When O vacancy in a-InGaZnO$_4$ (quench rate 270 K/ps) is calculated with HISS (remark: a learned potential made the glass; leaves out levels buried in the valence band; some of its traps are shallow in r2SCAN, and may ionise in a larger cell), the standard deviation over sites of the occupied Kohn-Sham defect level, charge 0 is 0.49 eV.
We ran HSE06 on r²SCAN+rVV10 geometries on monoclinic P21/c HfO$_2$ (clamped to the polar phase's (111) plane at -1% biaxial strain, in its own lowest orientation) (remark: not checked against measurements; the monoclinic phase is strongly distorted) and found that its theoretical E$_g$ is 6.3 eV.
When CO adsorbed on amorphous SiO2 with 4.1 F per nm² (coverage 0.69 per nm², intact) is calculated with HSE06-D3//r²SCAN+rVV10 (remark: not checked against measurements; one small patch, and a learned potential made the glass; the surface is metastable, as it has a lower form), the E$_{ad}$ (negative values indicate attraction to the surface) is -0.24 eV.
When a complex of substitutional Au and a F interstitial defect in Si (charge -1, spin 1/2, about Cs symmetry, nucleus: Au with 3 Si at 2.34 to 2.43 Å and 1 F at 2.47 Å, part of the defect, 2.43 Å from the atom with the most spin) is calculated with DD-PBE0 on HSE06 geometries (remark: sensitive to the k-mesh), the local spin population from Voronoi analysis is 0.152 electrons.
When Si–O bond cleavage in SiH$_3$–OSiH$_3$ (HSQ cluster model) by HF in aqueous solution (3 further explicit waters, etchant at 1 mol/L, associative path) is calculated with PBE0-D3(BJ)/SMD//B3LYP-D4 (remark: this method missed its lab check; the change with temperature is unreliable), the log10 k (Eyring, per bond, k in s⁻¹, 80 °C, 1 M etchant) is 3.9.
When β-Ga$_2$O$_3$ (space group C2/m) doped with 1.6×10²¹ cm⁻³ Si (4.17% substitution on the Ga sublattice) (periodic array of neutral dopants, site beside 4 O, at the undoped r2SCAN lattice, site symmetry m) is calculated with r²SCAN (remark: not checked against measurements), the mean bond distance between the silicon atom and its first neighbours is 1.656 Å, the shortest Si nearest-neighbor distance is 1.650 Å, the longest bond distance from Si to its first coordination shell is 1.661 Å, the Si offset from the regular lattice position is 0.02 Å, the mean nearest-neighbour distance at the substitution site in the pristine host is 1.847 Å and the ⟨Δa/a⟩ expected on full cell relaxation is 0.110 %.
We ran rev-vdW-DF2//r²SCAN+rVV10 on the reaction [C4H7O]* + Hf(MeCp)2Me(OMe) → Me* + [C4H7O]Hf(MeCp)2(OMe)* (Hf(MeCp)2Me(OMe) = methoxo(methyl)bis(methylcyclopentadienyl)hafnium) at a full inhibitor layer of butanal (bound by butanal → C4H7O* + ½ H2; 3.8 per nm²), less one molecule per cell, on bare Ru(0001) surface (1.57 nm² cell) (remark: not checked against measurements; an unconfirmed saddle) and found that its saddle-point energy relative to the isolated reactants is -0.07 eV and its activation barrier from the adsorbed state is 0.85 eV.
We ran RPBE ΔSCF on r²SCAN+rVV10 geometries on a surface Ti atom (bonded to 5 N, and to F of the adsorbate; 0.1 Å above the adsorbate-free surface's top heavy atom; one of 2 alike) beside reacted octafluorocyclobutane (split into C4F6 (on Ti) and 2 × F (on Ti)) on bare TiN(100) (coverage 0.86 per nm²) (remark: its lab check passed, but had no case like this; its calibration, in a metal, may not carry over; other products may be lower) and found that its Ti 2p3/2 BE (vs. E$_F$, one-point calibration to experiment) is 455.49 eV.